Computed values

an O vacancy near the interface of amorphous Hf0.5Zr0.5O2 on amorphous SiO2 (5.4 Å into the amorphous SiO2 from interface 1, total charge 0, reaction: Si-Si + H2 → Si-H + H-Si) was studied in RPBE (remark: one path at one site in one model; not checked against measurements), where its forward barrier height equals 3.53 eV.
Within GGA-PBEsol, a single magnesium adatom at the B-type step edge, with its triangular microfacet, on ruthenium (0001) is found to have an adsorption energy difference between the foot of the step and the terrace (step minus terrace, negative if the step is favored) of -0.463 eV.
Within LAK on r2SCAN geometries, an O atom (bonded to 1 In and 3 Zn; 3.12 Å from the defect) at an O vacancy holding two H (charge 0; as two H on metals; the missing O was bonded to 2 In and 2 Zn; nearest metals Zn at 1.9 Å, In at 2.4 Å, Zn at 2.6 Å, In at 2.8 Å and Zn at 3.0 Å) in a-InZnO (In:Zn = 1:2) (remark: such values missed their lab check; a learned potential made the glass) is found to have a ¹⁷O quadrupole coupling constant (C_Q) of -2.97 MHz.
Within r2SCAN molecular dynamics, the recoil ejection of OH from the surface of rearranged form of bare monoclinic HfO2(001), then modified (added HCl: 0.9 per nm²) (OH launched as a whole with 7.646 eV along the outward normal, its O having 2 bonds to surface Hf and lying 0.94 Å below the outermost atom, 1.06 nm² surface cell, T = 0 K, single trajectory) is found to have a net potential-energy increase ΔE_p after 73.22 fs of 6.29 eV.
Hg substituting for Si (Hg_Si) in zinc-blende SiGe (an ordered alloy, charge 0, spin 1, about C3v symmetry, nucleus: Si with 4 Ge at 2.37 to 2.40 Å, 4.78 Å from the atom with the most spin, mean of 3 alike) was studied in PBEsol on HSE06 geometries (remark: the ground state is unsure), where its spin density integrated over the atom's Voronoi cell equals 0.017 electrons.
Within DD-r2SCAN, Bi on Si's site next to Bi on Si's site in diamond cubic Si (space group Fd-3m) (net spin 1 μB at charge +1 and 0 μB at charge 0) (remark: one charge is never the lowest (negative U); it has rearranged away from the named sites; the pair isn't bound at some charges; one vibration describes it poorly; from an extrapolated curve; such values missed their lab check) is found to have a Huang–Rhys S of the final charge state 0 after a vertical transition at the geometry of charge state +1 of 36.
Within r2SCAN-D4/SMD//B3LYP-D4, rupture of the Si-O bond in Si(OH)3-OC(O)CH3, a deposited SiO2 cluster model, by H3PO4 (aq) (3 additional explicit H₂O, etchant at 1 mol L⁻¹, associative reaction path) (remark: this method missed its lab check; the change with temperature is unreliable) is found to have a log10 of the per-bond transition state theory rate in s⁻¹ at 80 °C in 1 M etchant of 6.7 and a log10 of the per-bond transition state theory rate in s⁻¹ at 160 °C in 1 M etchant of 5.7.
Within ωB97M-V/SMD//B3LYP-D4, the second saddle point on the path by which water, aided by H3PO4, cleaves the Si–Ge bond of the SiGe model compound Si(GeH3)2(OH)-GeH3 in aqueous solution (3 further explicit waters, etchant at 1 mol/L, direct path with no adduct; at this point: 2 H transfers) is found to have an intrinsic atomic orbital (IAO) charge on the Si center of 1.09 e and a leaving Ge atom charge (IAO) of -0.11 e.
Within LAK on r2SCAN geometries, a Ga atom (bonded to 5 O at 1.86 to 2.03 Å) in amorphous In-Ga oxide (In:Ga = 1:5) (defect-free, quenched sample 4) (remark: such values missed their lab check; a learned potential made the glass) is found to have a quadrupole interaction constant C_Q of the ⁷¹Ga nucleus of -12.8 MHz.
Within a mean-field microkinetic model on optB88-vdW//rev-vdW-DF2 (worse than guessing on published processes), ABC-type thermal NiAl ALD on Al/Ni-terminated NiAl(110) (A: Ni(acac)2, B: AlI3, C: H2) (doses: 10 Pa for 2 s then 100 Pa for 10 s then 100 Pa for 10 s, with 5 s purges, acac: acetylacetonate) (remark: this model missed its lab check; the model has no sink for the precursor's carbon, so any that stays limits growth; saturation is unsure, as dense layers rebuild the surface; no growth of NiAl, with solid Al2O3 favoured; that may be false, as this functional puts deposition too far uphill) is found to have a net Al GPC at 100 °C of 0.00 atoms/nm², a net Ni GPC at 100 °C of 0.00 atoms/nm², a net Al GPC at 200 °C of 0.016 atoms/nm², a net Ni GPC at 200 °C of 0.00 atoms/nm², a net Al GPC at 400 °C of 0.00 atoms/nm² and a net Ni GPC at 400 °C of 0.00 atoms/nm².
Within RPBE on r2SCAN geometries, Ir_Zr in a-Zr41Si11N48 (averaged over the different sites) (remark: not checked against measurements; a learned potential made the glass; some hops don't start from their lowest state; only 1 site gave a value; sites were chosen for an easy hop of the host's atom) is found to have an E_bind to an adjacent Zr vacancy (> 0 for attraction) of -1.12 eV and a vacancy-mechanism activation energy referenced to Zr self-diffusion, ΔE_m − E_b with E_b positive for attraction of -1.03 eV.
Within ωB97M-V//ωB97X-D3(BJ), the gas-phase dissociative ionization e⁻ + Ni(OH)(hfac) → Ni(OH)⁺ + hfac + 2 e⁻ (hfac: hexafluoroacetylacetonato) (remark: not checked against measurements) is found to have a thermochemical threshold E_th(0 K) of 12.68 eV.
Within HISS, an interstitial O defect in the near-interface region of a SiO2/4H-SiC(1-100) stack (0.1 Å inside a-SiO2 from interface 2, Si coordination number 3 (q = +2) and 2 (q = -2)) (remark: one site in one model; includes a wider rearrangement of the stack; the defect moves or rebonds away from this site; the same calculation in HSE06 missed its lab check) is found to have a +1/0 trap level above the valence band edge of 4H-SiC of 1.46 eV.
Within r2SCAN+rVV10, the reaction 1/2 H2(g) → H(surface) on initially clean Mo(100) after adsorption of 2.5 H atoms per nm² (0.79 nm² surface cell) (remark: this method missed its lab check; r2SCAN+rVV10's magnetism here may be an artefact) is found to have an average ΔE of reaction over the coverage range from zero to the present coverage of -0.85 eV and an average reaction energy from 1.3 per nm² to this coverage of -0.87 eV.
the third transition state in the aqueous cleavage of the Si-Si bond of Si(OH)3-Si(OH)3 (a cluster model of silicon) by water (3 further explicit waters, in pure water, associative path; at this point: 3 H transfers) was studied in ωB97M-V/SMD//B3LYP-D4, where its intrinsic atomic orbital (IAO) charge on the Si center equals 1.93 e and its leaving Si atom charge (IAO) equals 1.10 e.
Ga on Hf's site next to N on O's site in HfZrO4 (space group Pc) (polar orthorhombic phase, Hf and Zr in alternate (001) planes, charge +3, spin 1/2, on the O site with 1 Hf and 2 Zr at a mean 2.11 Å, about C1 symmetry, nucleus: N with 2 O at 1.30 to 1.35 Å and 1 Ga at 1.93 Å, part of the defect and with the most spin) was studied in HSE, where its local p-channel spin population (PAW-sphere projection) equals 0.382 electrons.
C substituting for O next to C substituting for O (C_O–C_O) in alpha-Al2O3 (charge 0, C1 symmetry, atom: the other of the defect's two C, with 1 C and 4 Al as neighbours) was studied in r²SCAN, where its Einstein frequency along the stiffest axis (all other atoms fixed) equals 914 1/cm, its ν̃_E (intermediate-stiffness axis, all other atoms fixed) equals 752 1/cm and its lowest vibrational wavenumber from the single-atom partial Hessian (all other atoms frozen) equals 561 1/cm.
Within r2SCAN with half a core hole, an O atom (neighbours Ga at 1.83 Å (which has 4 O), Zn at 1.85 Å (3 O), Zn at 2.01 Å (4 O); 2.59 Å from the defect) at an O vacancy (charge 0; the missing O was bonded to 2 Ga and 1 Zn; nearest metals Ga at 1.5 Å, Ga at 1.6 Å, Zn at 2.4 Å, Ga at 3.3 Å and Zn at 3.5 Å) in amorphous 1:3:6 indium-gallium-zinc oxide (remark: such values missed their lab check; a learned potential made the glass) is found to have an O K-edge NEXAFS onset shift referenced to the same atom without the defect of -0.54 eV and a defect-induced shift of the same atom's O K-edge absorption centroid of -0.19 eV.
An O atom (bonded to 1 In and 2 Ga; 2.63 Å from the defect) at an O vacancy (charge +2; the missing O was bonded to 2 In and 1 Ga; nearest metals Ga at 2.3 Å, In at 2.5 Å, In at 2.5 Å, Ga at 2.6 Å and In at 2.9 Å) in a-InGaO (In:Ga = 3:1) was studied in HSE06 on r2SCAN geometries (remark: such values missed their lab check; a learned potential made the glass), where its ¹⁷O quadrupole coupling constant (C_Q) equals 4.52 MHz.
the aqueous cleavage of the Si-Si bond of Si(SiH3)(OH)2-SiH3 (a cluster model of silicon) by water (2 further explicit waters, in pure water, direct path with no adduct) was studied in ωB97M-V/C-PCM//B3LYP-D4 (remark: this method missed its lab check), where its reactant-complex free energy at 25 °C, referenced to the free reactants equals 10.1 kJ mol⁻¹, its relative Gibbs free energy of TS1 (Si-O bond making, Si-Si bond breaking, 25 °C, separated reactants = 0) equals 102.8 kJ mol⁻¹, its ΔG(INT) relative to isolated reactants (bond cleaved, new group on central atom, T = 25 °C) equals 92.2 kJ mol⁻¹, its ΔG‡(TS2, H transfer) measured from the separated reactants at 25 °C equals 97.7 kJ mol⁻¹ and its ΔG of the product complex vs. separated reactants (25 °C) equals -98.3 kJ mol⁻¹.
Within ωB97X-D3(BJ), the transition state of the gas-phase protolysis MoO2F2 + CH3CH(CH3)OH → MoO2(CH3CH(CH3)O)F + HF (singlet path) is found to have a breaking Mo–F bond length of 2.23 Å, a breaking-bond Mo-F MBO of 0.36, a breaking H–O bond length of 1.24 Å, a breaking-bond H-O MBO of 0.39, a distance between the Mo and O atoms of the bond being made of 2.00 Å and a forming-bond Mo-O Mayer BO of 0.62.
Within RPBE, Sn at the Σ9 (221)[1-10] symmetric tilt grain boundary in fcc Rh (one solute atom per 0.87 nm²) (remark: only its sign in r2SCAN was checked against measurements) is found to have a Rice-Wang change in cleavage work per impurity atom (negative when embrittling), impurity left in place on cleavage of -0.79 eV.
Within GGA-PBEsol, Fe at the Σ5 (210)[001] symmetric tilt grain boundary in fcc Cu (one solute atom per 0.86 nm²) (remark: only its sign in r2SCAN was checked against measurements) is found to have a Rice-Wang change in cleavage work per impurity atom (negative when embrittling), impurity left in place on cleavage of 0.40 eV.
Within rev-vdW-DF2, SiH2Cl2_ad on the Si termination of tetragonal WSi2(112) already bearing W adatoms at an areal density of 18.5 nm⁻² (surface cell area 1.24 nm²) (remark: the surface itself rearranges; an adsorbed state may be short-lived; it may split as it lands; the layer is metastable) is found to have a total net Bader charge summed over the adsorbate atoms of -1.13 e, an adsorption-induced work function change of -0.04 eV and a highest harmonic vibrational frequency of the adsorbate of 1584 1/cm.